Mo5W2 (C2/m, No. 12) (at 2.5 GPa) was studied in GGA-PBEsol, where its density of states within about 0.2 eV of the Fermi level equals 0.564 states/eV per atom.
Within vdW-DF-cx, CoRuSi4 (R-3m, No. 166) is found to have a density of states within about 0.2 eV of the Fermi level of 0.353 states/eV per atom.